{"compound": "methyl-terminated amorphous SiO2 with residual OH (2.8 Si-CH3 and 1.4 OH per nm²), a model of SiOCH", "system": "reaction O-H* + HfCp(OMe)3 → O-Hf(C5H5)(OMe)2* + MeOH (HfCp(OMe)3 = (cyclopentadienyl)trimethoxohafnium), surface cell area 1.45 nm², p = 10 Pa", "method": "transition-state theory on ωB97M-V//r2SCAN+rVV10", "remark": "not checked against measurements; one patch of a glass that a learned potential made; the slab may have a lower form", "E_a for desorption of the gaseous product (Arrhenius, 250 °C) [eV]": 0.49, "log10 of the desorption rate constant of the gaseous product in s⁻¹ at 250 °C": 12.2}
{"compound": "In-Zn-O in the amorphous phase (In:Zn at. ratio 1:2)", "system": "Zn atom (bonded to 5 O at 1.99 to 2.21 Å), pristine, quenched model 2", "method": "LAK on r2SCAN geometries", "remark": "such values missed their lab check; a learned potential made the glass", "C_Q(⁶⁷Zn) [MHz]": 12.1}
{"compound": "polar o-phase (Pca21) HfO2 (111) film with 8 layers of metal ions and vacuum on both sides", "system": "c-axis polarization, per 45 Å² cell: 1 extra F⁻ on the positive side, 1 F in place of O on the negative side", "method": "r2SCAN+rVV10", "remark": "not checked against measurements; the k-mesh can miss a band edge", "EA (bulk band edge, positive polar face) [eV]": 3.06, "depth of the bulk conduction band minimum below the vacuum level of the negative polar face [eV]": 2.21}
{"compound": "charge-compensated Ca-doped tetragonal ZrO2 (P42/nmc) with Ca on 3.12% of cation sites and vacancies on 1.56% of O sites", "system": "in-plane cell vectors of the polar phase's (111) plane scaled by -2% biaxial strain, own orientation of lowest energy, one special quasi-random Zr31CaO63 cell", "method": "DFT-r2SCAN", "remark": "not checked against measurements; the tetragonal cell is distorted, and is tetragonal only on average", "⟨ε_∞⟩": 4.78}
{"compound": "gas-phase reaction SnEt4 + NH3 → SnEt3(NH2) + C2H6", "method": "transition-state theory on r2SCAN-D4//PBE0-D3(BJ)", "remark": "not checked against measurements; the barrier from the reactants' complex may be much higher", "log10 of the pseudo-first-order rate constant in s⁻¹ at 100 Pa of co-reactant and 200 °C": -14.1, "log10 of the pseudo-first-order rate constant in s⁻¹ at 100 Pa of co-reactant and 300 °C": -11.1, "log10 of the pseudo-first-order rate constant in s⁻¹ at 100 Pa of co-reactant and 400 °C": -9.0}
{"compound": "SiH2Cl2 adsorption complex on OH-covered amorphous Al2O3, with 7.2 OH groups/nm²", "system": "molecular adsorption, coverage 0.90 nm⁻²", "method": "HSE06-D3//r2SCAN+rVV10", "remark": "not checked against measurements; one small patch, and a learned potential made the glass; the surface is metastable, as it has a lower form; a bond of the surface opens", "adsorption energy, negative when adsorption is favourable [eV]": -1.24}
{"compound": "B1-phase GaN with Hf occupying 18.8% of the cation sites and 6.25% of the cation sites vacant for charge compensation", "system": "unstressed, disorder represented by a single Ga36Hf9N48 quasirandom cell", "method": "DFT-PBEsol", "remark": "not checked against measurements", "lattice constant a [Å]": 4.314}
{"compound": "beta-trisilicon tetranitride", "system": "vacancy on the N sublattice, N site with Si coordination number 3 and average bond distance 1.74 Å, supercell moment 1 μB for charge 0, 0 μB for charge -1, metastable atomic arrangement for charge 0", "method": "HISS", "remark": "such values missed their lab check", "E(q = 0, R_eq of q = -1) − E(q = 0, R_eq of q = 0) [eV]": 1.09, "Huang–Rhys S of the final charge state 0 after a vertical transition at the geometry of charge state -1": 20, "effective phonon energy at charge 0, 0/-1 configuration coordinate [meV]": 49, "E(q = -1, R_eq of q = 0) − E(q = -1, R_eq of q = -1) [eV]": 1.10, "Huang–Rhys S of the final charge state -1 after a vertical transition at the geometry of charge state 0": 18, "effective phonon energy at charge -1, 0/-1 configuration coordinate [meV]": 55}
{"compound": "orthorhombic Pca2_1 Hf0.5Zr0.5O2:Y (6.25% of cation sites) with compensating vacancies on 1.56% and additional uncompensated vacancies on 3.12% of the O sites", "system": "mechanically free, single SQS configuration Hf15Zr15Y2O61, uniform polarization flip, spacer layers turn polar and polar layers turn into spacers", "method": "r2SCAN+rVV10", "remark": "an electronic state is unsure", "average volume per cation in the transition-state structure [Å³]": 33.69, "calculated E_gap (at the transition state) [eV]": 1.23}
{"compound": "C segregated to the coincidence interface between Ru(0001) and O-terminated alpha-quartz SiO2(0001)", "system": "1 solute per 0.82 nm², 13:4 surface unit cell match, twist angle 13.9°, SiO2 strain -0.9% and -0.9%", "method": "RPBE", "remark": "the same calculation in r2SCAN missed its lab check; an idealized interface, with no sites tried inside the SiO2; the fracture surfaces are metastable; the bare oxygen-rich face may have a lower form", "free-surface minus interface segregation energy per solute atom (Rice-Wang, negative = embrittling), with the solute on the Ru fracture surface [eV]": -0.56}
{"compound": "sinoite (disilicon dinitride oxide)", "system": "defect pair of a vacancy on the Si sublattice and F at the O position, global-minimum configuration found for each charge state", "method": "DD-r2SCAN", "remark": "the supercell may bias an open shell's anisotropy; not checked against measurements", "change in formation energy per unit tensile biaxial strain in the (001) plane for charge state -1 with the Fermi level at the valence band maximum [meV/%]": -96, "strain coefficient of the formation energy for uniaxial stress along [100], tension positive, charge state q = -1, E_F = VBM [meV/%]": -70}
{"compound": "clean Ru(0001)", "system": "inhibitor layer of isopropanol (bound by iPrOH → C3H7O* + ½ H2), 1.57 nm² supercell", "method": "RPBE//r2SCAN+rVV10", "remark": "r2SCAN+rVV10 missed its lab check on layers' densities and losses", "saturation density of molecules, until sites are exhausted or further molecules bind over 0.8 eV more weakly than the first [molecules per nm²]": 3.2}